Computed values

| Crystal | Case | Method | Remark | Result |
|---|---|---|---|---|
| V_O–2H complex near the interface of a-HfO$_{2}$ on a-SiO$_{2}$ | z = 5.5 Å into amorphous HfO$_{2}$, with z = 0 at interface 1 | HISS | one site in one model; a lower structure may be missing; the passivant doesn't stay bonded at the defect; not checked against measurements | energy released on binding 2 free H atoms, for E$_{F}$ = E$_{VBM}$ of amorphous HfO$_{2}$ 12.68 eV; binding energy of 2 H relative to free atoms (positive = bound), with the Fermi level at midgap of amorphous HfO$_{2}$ 6.33 eV |
| V_O + 2H defect close to the interface of SiO$_{2}$ on the polar faces of GaN | depth 1.4 Å in a-SiO$_{2}$ from interface 2 with the N face (000$\bar{1}$) of GaN | HSE06 | one site in one model; not checked against measurements | binding energy against dissociation into 2 free H atoms (positive = bound), with charge +1 conserved 5.31 eV; binding energy against dissociation into 2 free H atoms (positive = bound), with charge 0 conserved 4.62 eV; binding energy relative to 2 free H atoms (positive if bound), Fermi level at the CBM of GaN 4.62 eV |
| V_O–2H complex near the interface of a-Hf$_{0.5}$Zr$_{0.5}$O$_{2}$ on a-SiO$_{2}$ | z = 1.2 Å into amorphous Hf$_{0.5}$Zr$_{0.5}$O$_{2}$, with z = 0 at interface 1 | r2SCAN | one site in one model; not checked against measurements | binding energy against dissociation into 2 free H atoms (positive = bound), at E$_{F}$ = E$_{C}$ of amorphous Hf$_{0.5}$Zr$_{0.5}$O$_{2}$ 3.00 eV |
| V_O–2H complex near the interface of a-La$_{2}$O$_{3}$ on a-SiO$_{2}$ | z = 1.8 Å into amorphous La$_{2}$O$_{3}$, with z = 0 at interface 1 | r2SCAN | one site in one model; the defect moves or rebonds away from this site; a lower structure may be missing; includes a wider rearrangement of the stack; not checked against measurements | binding energy against dissociation into 2 free H atoms (positive = bound), with charge +2 conserved 5.07 eV |
| V_SiH_2 near the interface of amorphous SiO$_{2}$ on amorphous InGaZnO$_{4}$ | z = 1.8 Å into amorphous SiO$_{2}$, with z = 0 at interface 1 | HSE06 | one site in one model; includes a wider rearrangement of the stack; an unsure charge correction; not checked against measurements | binding energy against dissociation into 2 free H atoms (positive = bound), with charge -2 conserved 9.12 eV; binding energy against dissociation into 2 free H atoms (positive = bound), at E$_{F}$ = E$_{C}$ of amorphous InGaZnO$_{4}$ 8.62 eV |
| V_O + 2H defect close to the HfO$_{2}$/Si(001) interface | a-HfO$_{2}$, 6.5 Å from interface 1 = upper Si(001) surface in contact with HfO$_{2}$ | r2SCAN | one site in one model; not checked against measurements | binding energy against dissociation into 2 free H atoms (positive = bound), with charge 0 conserved 5.98 eV; binding energy vs. 2 free H atoms (bound if > 0), Fermi energy at the conduction-band minimum of Si 5.59 eV |
| a Si vacancy with added 2 H near the interface of pseudomorphic Si0.75Ge0.25 on Si(001) | 3.4 Å into the Si0.75Ge0.25 from interface 1 | r2SCAN | one site in one model; not checked against measurements | binding energy against dissociation into 2 free H atoms (positive = bound), with charge -2 conserved 5.08 eV; E$_{b}$ relative to 2 isolated H atoms (E$_{b}$ > 0 if bound), E$_{F}$ at midgap of Si$_{0.75}$Ge$_{0.25}$ 5.80 eV; binding energy relative to 2 free H atoms (positive if bound), Fermi level at the CBM of Si$_{0.75}$Ge$_{0.25}$ 5.32 eV |
| O vacancy with added 2 H near the interface of La-doped HfO2/SiO2 on Si(001) | 0.2 Å into amorphous HfO$_{2}$ from interface 2, the first SiO$_{2}$/HfO$_{2}$ interface | r2SCAN | one site in one model; not checked against measurements | binding energy against dissociation into 2 free H atoms (positive = bound), with charge +1 conserved 4.51 eV; binding energy against dissociation into 2 free H atoms (positive = bound), with charge 0 conserved 5.55 eV |